First-principles data

We ran r²SCAN+rVV10 on the reaction AlMe3 → AlMe2* + Me* (dissociative adsorption) on bare Ge(100), with buckled dimers (p(2×2)) (1.28 nm² surface cell) and found that its ZPE correction to the reaction energy, separated reactants → product is 0.09 eV. We ran r²SCAN+rVV10 on the etch step (*Si)(*SiF)SiF2 + Br(g) → (*Si)SiBrF2 + *SiF• (Br• breaking the Si-Si chain bond; once the site has reacted with 1 F2) on Si(110) with one F bonded to every outermost Si atom (1.25 nm² surface cell) (remark: without the halogen atom's spin-orbit coupling) and found that its ZPE correction to the reaction energy (separated reactants → product) is 0.02 eV.